Simulation summary

1. ZrIrBe [Pnma, no. 62]: r²SCAN, for the best-conducting or the mean polarisation energy of the lowest plasmon for the best-conducting or the mean polarisation 21.58 eV
2. Y₃Pd₂Pt₄In₃ [P3̄m1, no. 164], wavelength: 633, thickness: 10: PBEsol, for the best-conducting or the mean polarisation (remark: above a zero of ε1 at 2.45 eV that is too damped to count) energy of the lowest plasmon for the best-conducting or the mean polarisation 11.87 eV
3. Hf₂NBr₂ [P3̄m1, no. 164]: r²SCAN+rVV10, for the best-conducting or the mean polarisation energy of the lowest plasmon for the best-conducting or the mean polarisation 20.76 eV
4. CaAl₂B₆ [Pbam, no. 55]: r²SCAN, for the best-conducting or the mean polarisation (remark: above a zero of ε1 at 2.24 eV that is too damped to count) energy of the lowest plasmon for the best-conducting or the mean polarisation 19.54 eV
5. LiTiPt₂ [I4/mmm, no. 139]: r²SCAN, for the best-conducting or the mean polarisation (remark: above a zero of ε1 at 1.82 eV that is too damped to count) energy of the lowest plasmon for the best-conducting or the mean polarisation 10.44 eV
6. Li₂PbSn₂ [P4/mmm, no. 123]: r²SCAN, for the best-conducting or the mean polarisation energy of the lowest plasmon for the best-conducting or the mean polarisation 13.01 eV
7. Mg₃NiPt₂Sn₃ [P3m1, no. 156]: r²SCAN, for the best-conducting or the mean polarisation (remark: above a zero of ε1 at 2.99 eV that is too damped to count) energy of the lowest plasmon for the best-conducting or the mean polarisation 14.65 eV
8. LiGa₂Al₂ [I4/mmm, no. 139]: r²SCAN, for the best-conducting or the mean polarisation energy of the lowest plasmon for the best-conducting or the mean polarisation 14.44 eV
9. ScNiGa₅ [P4/mmm, no. 123]: r²SCAN, for the best-conducting or the mean polarisation energy of the lowest plasmon for the best-conducting or the mean polarisation 14.91 eV
10. MgPdPb [F4̄3m, no. 216]: r²SCAN, for the best-conducting or the mean polarisation energy of the lowest plasmon for the best-conducting or the mean polarisation 2.50 eV
11. 321 MAX phase Nb₃CAs₂, wavelength: 633, thickness: 10: r²SCAN+rVV10, for the best-conducting or the mean polarisation (remark: above a zero of ε1 at 0.54 eV that is too damped to count) energy of the lowest plasmon for the best-conducting or the mean polarisation 21.42 eV
12. Li₂ZnSi [P6₃/mmc, no. 194]: r²SCAN+rVV10, for the best-conducting or the mean polarisation energy of the lowest plasmon for the best-conducting or the mean polarisation 0.91 eV